Simulation summary

compound & case & functional & remark & q_N (IAO, ground state) [e] \\
\hline
amorphous SiO2 film on amorphous InGaZnO4 & added N atom (bonded to 1 Si at 1.74 Å, 1 Ga at 1.94 Å, 1 Zn at 2.00 Å and 1 In at 2.17 Å; at the interface) at an O vacancy with added N (charge -1; at the interface) in a stack & HSE06 hybrid DFT & one small model of the interface; includes a wider rearrangement of the stack & -1.17 \\